Computed values

When the elementary step C2H4* + O* → CH2CH* + OH* on Ru(0001) is calculated with rev-vdW-DF2 (remark: this method missed its lab check), the activation energy E_a (reference: reactants adsorbed separately) is 1.44 eV. We ran r²SCAN+rVV10//rev-vdW-DF2 on the reaction Mo(Cp)* + O* → Mo* + cyclo[CH(O)CHCHCHCH]* on Mo(321) (remark: the same calculation in rev-vdW-DF2 missed its lab check; only an estimate, as no saddle converged) and found that its activation energy E_a (reference: reactants adsorbed separately) is 2.61 eV. When the reaction Rh(Me-amd)(CO)2* + O* → Rh(Me-amd)(CO)* + CO2* on Rh(111) (Me-amd: N,N'-dimethylacetamidinate) is calculated with r²SCAN+rVV10//rev-vdW-DF2 (remark: the same calculation in rev-vdW-DF2 missed its lab check; the saddle is only one stage's, and another may be higher; DFT didn't follow the whole path; the slab's lower magnetic state isn't used), the activation energy E_a (reference: reactants adsorbed separately) is 1.78 eV. We ran RPBE//rev-vdW-DF2 on the reaction NH3* + F* → NH2* + HF* on Ir(111) (remark: a lower minimum lies just before the saddle) and found that its activation energy E_a (reference: reactants adsorbed separately) is 0.76 eV.